Simulation summary

MACE-MPA-0 (machine-learned potential) run on Hf₄AlNbC₆ (C2) finished: volume = 12.1 Å^3/atom